Computed values

A neutral Ta antisite on the W site (site 1 of 3) in TaW₃SSe₇ (space group P3m1) (36-atom supercell, elemental reference states) was studied in rev-vdW-DF2 (remark: doubtful: it includes the strain energy of another functional's geometry), where its defect formation enthalpy ΔHf equals -0.76 eV.